Simulation summary

Calculations on HfI4 adsorbed on a full inhibitor layer of aniline (bound by aniline → C6H6N* + ½ H2; 2.7 per nm²), less one molecule per cell, on clean W(110) surface (lateral cell area: 1.48 nm²) with r2SCAN+rVV10 yield a closest I···W contact, I of the molecule to W of the surface of 2.78 Å, a closest Hf···W contact, Hf of the molecule to W of the surface of 2.77 Å, a precursor Hf height above the top non-hydrogen atom of the undisturbed layer of 0.2 Å and a Bader charge of the adsorbate of -0.51 e.